{"compound": "first intermediate of Ga–P bond scission in Ga(OH)2(H2O)-PH2 (GaP cluster model) by HF in water", "system": "6 further explicit waters, etchant at 1 mol/L, a path on which the metal first binds the new group; at this point: with the bond whole and a new group other than water on the metal", "method": "B3LYP-D4/C-PCM", "gallium–phosphorus separation along the bond to the leaving group [Å]": 2.328, "Ga–F bond distance (new bond) [Å]": 1.860, "new bond–leaving group bond angle [deg]": 114}